Formula, Space group, Case, Functional, Remark, Ionization potential [eV]
half-Heusler LiMgP, -, (110) facet, r2SCAN+rVV10, -, 4.84
KSrTbWO6, #216, (100) facet, r2SCAN, 4f levels left out, 4.57
ScVMoO7, #2, (010) facet, r2SCAN+U, -, 7.55
GeSi2Se6, #15, (20-1) facet, r2SCAN+rVV10, -, 6.11
Nd2Ti2O5Se2, I4/mmm, (001) surface, r2SCAN+rVV10, 4f levels left out, 6.46
ilmenite-type ZnMnO3, -, (0001) facet, r2SCAN+rVV10, -, 6.15
Na2MgSn, #194, (0001) facet, r2SCAN+rVV10, -, 2.32
La2MoO6, #142, (116) facet, r2SCAN, -, 6.33
MgPt3O6, #65, (021) facet, r2SCAN, -, 5.97
Ruddlesden–Popper Sr3Ti2O7, -, (001) facet, r2SCAN+U, -, 4.04
Cd3TeSe2, Imm2, (100) surface, r2SCAN, -, 5.79
crednerite CuMnO2, -, (100) facet, r2SCAN+U, -, 5.55
C6N16, P63/m, (10-11) surface, r2SCAN, -, 6.76
RbLi6TaO6, #166, (10-11) facet, r2SCAN+rVV10, -, 3.67
Na3Ca3AlSb4, P63mc, (10-10) surface, r2SCAN+rVV10, -, 2.81
AlSe (aluminum monoselenide), #166, (0001) facet, r2SCAN+rVV10, -, 5.76
BaTi6O13, P-1, (100) surface, r2SCAN, -, 7.38
CaPb2O3, #62, (001) facet, r2SCAN, -, 4.63
Ca11Fe2N10, #8, (010) facet, r2SCAN, -, 1.96
CuCd2GaS4, #121, (102) facet, r2SCAN, -, 5.31
SiPN3, P21, (10-1) surface, r2SCAN, -, 7.04
gamma-lithium thiophosphate, -, (010) facet, r2SCAN+rVV10, -, 6.13
Ba2Bi2O5, #14, (100) facet, r2SCAN, -, 5.00
Ca2MgO3, #164, (10-12) facet, r2SCAN, -, 4.43